Simulation summary

dissociation of Al(Me-amd)(CH3)2* into Al(CH3)2* and Me-amd* on Co(0001), Me-amd: N,N'-dimethylacetamidinate
functional: rev-vdW-DF2
Al-N separation at the saddle point for the dissociating bond: 2.71 Å
magnitude of the TS imaginary frequency with the slab atoms held fixed: 90 cm-1
net Bader charge of the adsorbate at the transition state: 0.03 e
ΔZPE‡ (forward): -0.04 eV

2H-MoS2 (P6_3/mmc, hexagonal), F–N defect pair (FS–NS), 2H polytype, at the measured lattice, charge -1, Cs symmetry, local vibrational mode: the 3rd highest of 5
functional: PBEsol
harmonic wavenumber: 555 cm-1

polar orthorhombic (Pca21) HfO2 with Mg on 3.12% of the cation sites and Mo on 3.12% of the cation sites, stress-free, one quasi-random Hf30MgMoO64 cell
functional: LDA
remark: not checked against measurements
⟨ε_∞⟩: 5.31

reaction HCOOH* → HCO* + OH* on Ru(10-15) precovered with 2.2 tmm per nm², 1.35 nm² cell, tmm: trimethylenemethane
functional: optB88-vdW//rev-vdW-DF2
remark: the same calculation in rev-vdW-DF2 missed its lab check on clean surfaces' barriers; the layer rearranges into a lower form than its reference; an adsorbed state may be short-lived; the layer has a lower arrangement that the search missed; counts from the reactant's rearranged layer; the search may have missed a lower arrangement of the layer
transition-state energy relative to the adsorbed reactant: 0.45 eV

amorphous oxide of In and Ga in the atomic ratio 1:1, O atom (bonded to 3 In and 1 Ga at 1.99 to 2.26 Å) (the higher in coupling of 2 such), undefected host, quenched structure no. 6
functional: r²SCAN with semicore states
remark: such values missed their lab check; a learned potential made the glass
C_Q (e²qQ/h) of ¹⁷O: 1.43 MHz

C (Fd-3m, cubic), substitutional Li atom (LiC), charge -2, spin 1/2, about C3v symmetry, nucleus: C with 3 C at 1.49 Å and 1 Li at 1.86 Å, with the most spin
functional: r²SCAN on HSE06 geometries
remark: in a test radical the isotropic part was over 25% off the all-electron value
carbon-13 contact hyperfine coupling: 177 MHz
b(¹³C) (where A∥ = a + 2b): 52.9 MHz

hydroxylated alpha-phase Al2O3 (0001) with 15.3 × 10¹⁴ bridging OH groups per cm², C atom (in a molecule with no bond to the surface; bonded to N and 2 C; C-N 1.36 Å, C-C 1.40 to 1.41 Å) of intact adsorbed benzotriazole, surface concentration Γ = 0.73 nm⁻²
functional: HSE06 ΔSCF on r²SCAN+rVV10 geometries
remark: not checked against measurements
core-level C 1s binding-energy shift (relative to C bonded to N and 2 C in gaseous benzotriazole, 1.36, 1.39 and 1.41 Å from its heavy neighbours): -1.34 eV

Ag substituting for one Ni atom 5.2 Å beneath the (100) surface of ferromagnetic Ni
functional: BEEF-vdW on rescaled rev-vdW-DF2 geometries
remark: the same calculation in rev-vdW-DF2 missed its lab check on pure metals
substitution energy ΔE_sub (Ag source: solid Ag, Ni sink: bulk ferromagnetic Ni): 1.16 eV

Ge(111), with one H on each top Ge atom, etch step (*Ge)2GeH2 → the surface without it + GeH2(g) (GeH2 leaving; once the site has reacted with 1 H2), 1.25 nm² cell
functional: r²SCAN+rVV10
remark: its k-points omit Γ, so the gap may be too wide
energy of the highest occupied state of the initial slab, referenced to vacuum: -4.74 eV
LUMO level of the slab before the etch step (E_vac = 0): -3.20 eV

initially bare Al(111), then modified (added Cl: 4.8 per nm²), recoil ejection of AlCl from the surface, kick along the outward normal to the group fragment of 1 Al and 1 Cl as a whole with ligands that it shared with its neighbours, which has 9 Al-Al and 1 Cl-Al bonds to the surface and whose Al lies 5.60 Å below the highest atom, 0.83 nm² cell at 0 K, one trajectory after a recoil of 5.005 eV, the departing fragment being the kicked atoms with any ligands that hung on them, less any that have broken away
functional: r²SCAN molecular dynamics
peak restoring force F_max on the ejecting fragment: 2.97 eV/Å
rise of the departing fragment at the greatest force: 1.31 Å

strontium-doped HfO2 in the polar Pca2_1 phase, Sr on 6.25% of cation sites with compensating V_O on 3.12% of O sites, on a (001) polar-phase template at -2% epitaxial strain, in its own energetically favored orientation, one Hf30Sr2O62 quasirandom configuration
functional: LDA
remark: not checked against measurements
computed VBM–CBM gap (counting any defect levels): 3.59 eV

an intermediate of the gas-phase ligand exchange BBr3 + Al(CH3)2Cl → BBr2Cl + Al(CH3)2Br, singlet, with both the old and the new bonds
functional: PW6B95-D3(BJ)//ωB97X-D3(BJ)
remark: not checked against measurements
ΔH(298 K) relative to separated reactants: -39.2 kJ/mol